Calculated properties

With GGA-PBE, we obtain for CaCd2P2 in P-3m1 (at 1.5 GPa) a direction-averaged hole mass mh (harmonic mean) of 0.181 m_e.
With DFT-LDA, we obtain for hexagonal WMoS2Se2 in P-6m2 a direction-averaged hole mass mh (harmonic mean) of 0.761 m_e.
Calculations on B2 MgSc in Pm-3m with GGA-PBEsol yield an average volume per atom of 22.6 A^3/atom.
Calculations on orthorhombic InGaSe2 in I222 (biaxially strained by +0.75% in the (001) plane) with r²SCAN yield a longest Ga–X distance (X = first-shell neighbor) of 3.473 angstrom and an out-of-plane strain normal to (001) of -0.588 %.